First-principles data

We ran optB88-vdW//rev-vdW-DF2 on the C(CC)CCC(CH)CHCH ring adsorbed on Ru(101̄5) (remark: the same calculation in rev-vdW-DF2 missed its lab check) and found that its formation energy relative to CH₄(g) and H₂(g) is 9.29 eV.
When oxygen interstitial (O_i) in low-density amorphous InGaZnO₄, density 4.75 g/cc (at a site where it rests at charge 0 as a peroxide ion, with O bonded to Ga at 1.89 Å, In at 2.15 Å, and O bonded to Zn at 2.05 Å, In at 2.22 Å, Fermi level at the conduction band minimum, against ½O2) is calculated with HSE06 (relaxed in HSE06) (remark: a learned potential made the glass; not checked against measurements, and a related check on crystals missed; one site in one model; includes a lasting rearrangement of the glass), the defect formation energy, q = 0 is 1.03 eV and the defect formation energy, q = -2 is -1.54 eV.
When Mo(PhEt) adsorbed on Mo(110) precovered with 8.0 O per nm² (1.12 nm² cell, PhEt: ethylbenzene) is calculated with RPBE//rev-vdW-DF2 (remark: the same calculation in rev-vdW-DF2 missed its lab check on clean surfaces), the ΔE_f (vs. Mo(s), CH₄(g), H₂(g)) is 9.27 eV.